compound & space group & case & functional & result \\
\hline
CdSb2O6 & P312, #149 & (11-20) surface plane & r2SCAN meta-GGA & E_surf 1.98 J m⁻² \\
Zr2TeS3 & P-3m1, #164 & - & r2SCAN+rVV10 & bulk modulus B0 32 GPa \\